Simulation summary

Q: What does r2SCAN+rVV10 on rev-vdW-DF2 geometries give for an ordered monolayer of the sulfonic acid C4H10O3S (R-SO3H → RSO3* + H*, R = butyl, H* on a surface anion) on pristine α-Al2O3(0001) (3.41 molecules/nm², 2 per cell) (remark: not checked against measurements)?
A: The energy change per molecule on reaction of the gas with the uncoated surface (negative if energy is released) is -3.31 eV.

Q: What does rev-vdW-DF2 give for an ordered monolayer of the thiol C2H6S (R-SH → RS* + H*, R = ethyl, H* on a surface anion) on pristine m-WO3(001) (1.84 molecules/nm², 1 per cell) (remark: not checked against measurements; protons moved, so the layer isn't quite the equation's product)?
A: The energy change per molecule on reaction of the gas with the uncoated surface (negative if energy is released) is -1.06 eV and the area-normalized reaction energy with respect to the uncoated substrate and the vapor (negative values favorable) is -2.0 eV/nm².

Q: What does r2SCAN+rVV10 on rev-vdW-DF2 geometries give for an ordered monolayer of the carboxylic acid C11H5F17O2 (R-COOH → RCOO* + ½ H2, R = 1H,1H,2H,2H-perfluorodecyl) on unmodified copper (100) (2.63 molecules/nm², 1 per cell) (remark: not checked against measurements)?
A: The energy change per molecule on reaction of the gas with the uncoated surface (negative if energy is released) is -2.01 eV and the Φ_bare is 4.67 eV.

Q: What does r2SCAN+rVV10 on rev-vdW-DF2 geometries give for an ordered monolayer of the carboxylic acid C13H10O2 (R-COOH → RCOO* + H*, R = biphenyl-4-yl, H* on a surface anion) on bare monoclinic HfO2(-111) (2.29 molecules per nm², 1 per cell) (remark: not checked against measurements)?
A: The energy change per molecule on reaction of the gas with the uncoated surface (negative if energy is released) is -3.38 eV.

Task: estimate the BEEF-vdW on rev-vdW-DF2 geometries result for an ordered monolayer of the phosphonic acid C12H27O3P (R-PO(OH)2 → RPO3H* + ½ H2, R = dodecyl) on pristine (100) face of TiN (3.74 molecules/nm², 1 per cell) (remark: not checked against measurements).
Answer: energy change per molecule on reaction of the gas with the uncoated surface (negative if energy is released) -3.12 eV and Φ_bare 3.15 eV

Task: estimate the optB88-vdW on rev-vdW-DF2 geometries result for an ordered monolayer of the phosphonic acid C12H27O3P (R-PO(OH)2 → RPO3* + H2, R = dodecyl) on unmodified cobalt (0001) (4.76 molecules/nm², 1 per cell) (remark: not checked against measurements).
Answer: energy change per molecule on reaction of the gas with the uncoated surface (negative if energy is released) -2.92 eV

Q: What does BEEF-vdW on rev-vdW-DF2 geometries give for an ordered monolayer of the thiol C4H10S (R-SH → RS* + ½ H2, R = butyl) on unmodified tungsten (110) (4.04 molecules/nm², 2 per cell) (remark: not checked against measurements)?
A: The energy change per molecule on reaction of the gas with the uncoated surface (negative if energy is released) is -2.32 eV and the Φ_bare is 5.07 eV.

Task: estimate the optB88-vdW on rev-vdW-DF2 geometries result for an ordered monolayer of the alkene C6H12 (Si-H* + R-CH=CH2 → Si-CH2CH2R*, R = butyl) on Si(111) with a full monolayer of atomic H in atop positions (3.13 molecules/nm², 2 per cell) (remark: not checked against measurements).
Answer: energy change per molecule on reaction of the gas with the uncoated surface (negative if energy is released) -1.76 eV

Q: What does optB88-vdW on rev-vdW-DF2 geometries give for an ordered monolayer of the thiol C7H8S (R-SH → RS* + ½ H2, R = benzyl) on unmodified ruthenium (0001) (3.97 molecules/nm², 2 per cell) (remark: not checked against measurements)?
A: The energy change per molecule on reaction of the gas with the uncoated surface (negative if energy is released) is -2.60 eV.

Task: estimate the r2SCAN+rVV10 on rev-vdW-DF2 geometries result for an ordered monolayer of the amine C12H27N (R-NH2 → RNH2*, R = dodecyl) on pristine m-ZrO2(-111) (2.25 molecules/nm², 1 per cell) (remark: not checked against measurements).
Answer: energy change per molecule on reaction of the gas with the uncoated surface (negative if energy is released) -2.35 eV

Task: estimate the optB88-vdW on rev-vdW-DF2 geometries result for an ordered monolayer of the phosphonic acid C12H27O3P (R-PO(OH)2 → RPO3H* + H*, R = dodecyl, H* on a surface anion) on bare rutile TiO2(110) (5.23 molecules/nm², 2 per cell) (remark: not checked against measurements; sensitive to the slab's thickness; not every molecule is bonded to the surface; protons moved, so the layer isn't quite the equation's product).
Answer: energy change per molecule on reaction of the gas with the uncoated surface (negative if energy is released) -3.35 eV

Task: estimate the rev-vdW-DF2 result for an ordered monolayer of the aminosilane C16H34F3NSi (O-H* + R-SiMe2(NMe2) → O-SiMe2R* + HNMe2, R = 12,12,12-trifluorododecyl) on α-quartz SiO2(0001) with 9.7 geminal silanols per nm² (1.95 molecules per nm², 2 per cell) (remark: not checked against measurements).
Answer: energy change per molecule on reaction of the gas with the uncoated surface (negative if energy is released) -1.28 eV and area-normalized reaction energy with respect to the uncoated substrate and the vapor (negative values favorable) -2.5 eV/nm²

Task: estimate the optB88-vdW on rev-vdW-DF2 geometries result for an ordered monolayer of the thiol C10H5F17S (R-SH → RS* + ½ H2, R = 1H,1H,2H,2H-perfluorodecyl) on unmodified tantalum (110) (3.26 molecules/nm², 1 per cell) (remark: not checked against measurements).
Answer: energy change per molecule on reaction of the gas with the uncoated surface (negative if energy is released) -3.95 eV

Q: What does r2SCAN+rVV10 on rev-vdW-DF2 geometries give for an ordered monolayer of the thiol C12H26S (R-SH → RS* + H*, R = dodecyl, H* on a surface anion) on pristine (10-10) face of AlN (4.32 molecules/nm², 2 per cell) (remark: not checked against measurements)?
A: The energy change per molecule on reaction of the gas with the uncoated surface (negative if energy is released) is -4.08 eV.

Q: What does rev-vdW-DF2 give for an ordered monolayer of the thiol C6H6S (R-SH → RS* + ½ H2, R = phenyl) on unmodified silver (111) (3.97 molecules/nm², 2 per cell) (remark: not checked against measurements; without the metal adatoms that real thiolates bind)?
A: The energy change per molecule on reaction of the gas with the uncoated surface (negative if energy is released) is -0.98 eV and the area-normalized reaction energy with respect to the uncoated substrate and the vapor (negative values favorable) is -3.9 eV/nm².

Task: estimate the optB88-vdW on rev-vdW-DF2 geometries result for an ordered monolayer of the thiol C11H22S (R-SH → RS* + ½ H2, R = undec-10-enyl) on bare Mo(110) (3.58 molecules per nm², 1 per cell) (remark: not checked against measurements).
Answer: energy change per molecule on reaction of the gas with the uncoated surface (negative if energy is released) -3.62 eV